DFT results

- Sc2InAlN4 (P4mm), +2.25% biaxial strain in the (001) plane: PET-OMat-S (machine-learned potential) strain energy per atom 10.40 meV/atom, ⟨σ∥⟩ (tension positive) 6.245 GPa
- BiCa2K2As (P4mm), (001)-plane biaxial strain: +1.5%: DFT (PBEsol) min. optical phonon freq. at Γ (imag. as negative) 40.17 cm⁻¹
- Al2CaTe4 (P4/nbm): HSE06 hybrid DFT calculated direct gap Eg,dir 2.066 eV
- CrAs2 (C2/m): r2SCAN meta-GGA mean density of states in a window of roughly ±0.2 eV centred on EF 0.377 states/eV per atom
- Ti3S3Se2Te (R3), +3.6% uniaxial strain along [0001]: r2SCAN meta-GGA mean density of states in a window of roughly ±0.2 eV centred on EF 0.281 states/eV per atom
- ZnCaTe2 (P-31m): HSE06 hybrid DFT calculated band gap 0.00 eV
- AlCo2Ge2 (P-3m1), (0001)-plane biaxial strain: -1%: r2SCAN meta-GGA V/N 13.0 Å³/atom
- FeMn2CrTa2 (C2/m): MACE-MPA-0 (machine-learned potential) V/N 13.3 Å³/atom
- CuAgBr2 (P-4m2): HSE06 hybrid DFT calculated band gap 2.03 eV
- CsCl-type rhodium aluminide: DFT (PBEsol) V/N 13.1 Å³/atom
- CuPN2 (I-42d): HSE06 hybrid DFT calculated band gap 3.29 eV
- Ga2In5P7 (Imm2): HSE06 hybrid DFT ρ_calc 4.579 g/cm³, nearest-neighbor distance averaged over all atoms 2.465 Å, unit-cell parameter a 4.081 Å, unit-cell edge length b 28.69 Å, unit-cell edge length c 5.763 Å, average nearest-neighbor distance around In (CN = 4) 2.540 Å
- theta-aluminium oxide, at 3 GPa: HSE06+BSE refractive index n at 589 nm with electron-hole interaction 1.789 [measured: Al2O3 (sapphire, R-3c) at ambient pressure: refractive index 1.755 (at 1000 nm)]
- tin sesquiselenide (P-3m1): DFT-LDA (remark: without LO-TO splitting) highest phonon wavenumber at q = 0 (without LO–TO splitting) 206 cm⁻¹
- CaSn2N2 (R-3m): SevenNet-l3i5+D3(BJ) (machine-learned potential) (remark: doubtful: it relaxed to a cell whose proportions differ from the given one's by over 8%) isotropic shear modulus μ (Hill approximation) 21.95 GPa, modulus of elasticity (Hill average) 60.90 GPa, C11 164.2 GPa, C12 74.93 GPa, C13 58.38 GPa, C33 117.1 GPa
- Ga2InAsSb2 (P3m1), (10-10)-plane biaxial strain: -4.5%: HISS strain energy per atom 45.94 meV/atom, ⟨σ∥⟩ (tension positive) -5.987 GPa
- Y2MgTe4 (R-3m): PET-MAD-S 1.6+D3(BJ) (machine-learned potential) (remark: without LO-TO splitting) highest phonon wavenumber at q = 0 (without LO–TO splitting) 236 cm⁻¹
- Ni2Pd2GeSi (P4mm): MACE-MPA-0 (machine-learned potential) C44 51.23 GPa, polycrystalline Poisson's ratio ν (Hill average) 0.386, speed of sound (longitudinal, polycrystalline) 4.775 km/s, transverse sound velocity vt of the polycrystalline aggregate 2.058 km/s, ΘD (elastic) 291.4 K
- AlGaMgSe3Te (P1): N12 CBM effective mass 0.21 m_e
- Nb6C3N2 (C2/m): PET-OMAD-S (machine-learned potential) isotropic shear modulus μ (Hill approximation) 130.0 GPa, modulus of elasticity (Hill average) 332.2 GPa, polycrystalline Poisson's ratio ν (Hill average) 0.278, speed of sound (longitudinal, polycrystalline) 7.255 km/s, transverse sound velocity vt of the polycrystalline aggregate 4.027 km/s, ΘD (elastic) 588.2 K
- GaTaO4 (I41md): DFT (PBEsol) directional harmonic mean hole mass ⟨1/mh*⟩⁻¹ 1.949 m_e, isotropic shear modulus μ (Hill approximation) 100.5 GPa, modulus of elasticity (Hill average) 261.9 GPa, C11 431.8 GPa, C12 48.31 GPa
- PdPtCo2Si2 (P4mm), +2.25% axial strain in the [110] direction: PET-OMat-S (machine-learned potential) (remark: without LO-TO splitting) highest phonon wavenumber at q = 0 (without LO–TO splitting) 422 cm⁻¹
- BiAu2Cs4Sb (Amm2): r2SCAN meta-GGA CBM effective mass 0.65 m_e
- CuYS2 (P3m1), at the lattice parameters of YCuSe2: PET-OMAD-S (machine-learned potential) min. optical phonon freq. at Γ (imag. as negative) 57.50 cm⁻¹